Simulation summary

According to HSE06, magnesium silver oxide (MgAgO2) (Cmmm, orthorhombic) has a theoretical band gap of 0.0 eV.
At the DD-r²SCANH level, BaMg2P2O8 (P-3) (on the lattice of SrMg2P2O8) shows a theoretical band gap of 9.2 eV.
At the DSH level, potassium gold sulfide (KAuS2) (P4/mbm, tetragonal) shows a theoretical band gap of 2.6 eV.
At the HSE06 level, Cs4BeP2 (R-3m) shows a theoretical band gap of 1.7 eV.
At the r²SCAN level, beryllium zinc telluride (BeZn3Te4) (R3m, rhombohedral) shows a theoretical band gap of 2.1 eV.
According to HSE06, ordered Zn0.25Cd0.75S (P-43m, cubic) has a theoretical band gap of 2.3 eV.
At the r²SCAN level, Bi2O2Te (I4/mmm) (-0.8% biaxial strain in the (110) plane) shows a theoretical band gap of 0.2 eV.
According to r²SCAN+D3(BJ)-ATM, TaMo8 intermetallic (I4/mmm, tetragonal) has a theoretical band gap of 0.0 eV.
At the HISS level, lanthanum lutetium niobium oxide (LaLuNb2O8) (Cm, monoclinic) shows a theoretical band gap of 5.1 eV.
According to MS-B86bl, hexagonal gallium sesquisulfide (biaxially strained by -1% in the (11-20) plane) has a theoretical band gap of 2.4 eV. In the lab, unstrained Ga2S3 (Cc) shows a band gap of 3.2 eV.
According to DD-RSH-CAM, CdPbTeO6 (P312) (on the lattice of CdSnTeO6) has a theoretical band gap of 3.9 eV.
At the HSE06 level, zinc lead mercury sulfide (ZnPb2HgS4) (P-42m, tetragonal) shows a theoretical band gap of 1.3 eV.
According to evGW@r²SCAN, scandium aluminum nitride (Sc2AlN3) (Immm, orthorhombic) (at a pressure of 10 GPa) has a theoretical band gap of 1.8 eV.
According to optB88-vdW, strontium silver silicide (SrAgSi3) (I4mm, tetragonal) has a theoretical band gap of 0.0 eV.
At the HSEsol+SOC level, hafnium tantalum niobium carbide (HfTaNbC3) (P3m1, trigonal) (biaxially strained by +1.2% in the (11-20) plane) shows a theoretical band gap of 0.0 eV.
According to B3LYP, CdTiSO6 (P312) has a theoretical band gap of 3.7 eV.
At the MGGAC level, bismuth gallium oxide (BiGaO3) (Cm, monoclinic) (biaxially strained by -1% in the (001) plane) shows a theoretical band gap of 2.7 eV.
At the PBEsol+DMFT level, Ti4Al3 intermetallic (P6/mmm, hexagonal) (sheared by +1.5% between the [1-100] and [0001] axes) shows a theoretical band gap of 0.0 eV.
According to HSE06, In2SnI4 (C2/m) (at 1 GPa) has a theoretical band gap of 1.3 eV.
According to HSEsol, MgCd2Zn2S5 (Imm2) (+1% biaxial strain in the (001) plane, other dimensions held) has a theoretical band gap of 2.7 eV.
At the rev-vdW-DF2 level, HfZr2Se3Te3 (P3m1) shows a theoretical band gap of 0.0 eV.
According to r²SCAN+rVV10, YTeBr (Pmmn, orthorhombic) has a theoretical band gap of 1.6 eV.
According to TM, YSi2NbO8 (I-4m2, tetragonal) (cell parameters taken from LaSi2NbO8) has a theoretical band gap of 2.4 eV.
According to GLLB-SC, magnesium cyanamide (R-3m, rhombohedral) (+3% [0001] uniaxial strain, lateral dimensions fixed) has a theoretical band gap of 6.0 eV.
At the PBEsol level, rutile SnO2 (P42/mnm) (+3.6% biaxial strain in the (110) plane, other dimensions held) (remark: doubtful: the gap is so narrow that the bands may be crossed or inverted) shows a theoretical band gap of 0.1 eV. When unstrained SnO2 (rutile, P42/mnm) is measured, the band gap is 3.59 eV.
According to HSE12, AlGa4N4As (I-4m2, tetragonal) has a theoretical band gap of 0.0 eV.
At the AM05 level, NiCu intermetallic (P-6m2, hexagonal) shows a theoretical band gap of 0.0 eV.
According to r²SCAN, Ga2In2PAs3 (P3m1, trigonal) (at a pressure of 6 GPa) has a theoretical band gap of 0.5 eV.
At the HSE12s level, calcium rhodium arsenide (Ca2Rh3As) (R-3m, rhombohedral) shows a theoretical band gap of 0.0 eV.
According to HSE06+D3(BJ), 1T-vanadium ditelluride (P-3m1, trigonal) has a theoretical band gap of 0.0 eV.
At the ωB97X level, barium strontium magnesium phosphide (BaSr3Mg2P4) (Cm, monoclinic) shows a theoretical band gap of 6.4 eV.
At the HSE06 level, indium aluminum gallium antimonide (In3Al2GaSb6) (P31m, trigonal) (biaxially strained by -0.75% in the (0001) plane) shows a theoretical band gap of 0.8 eV.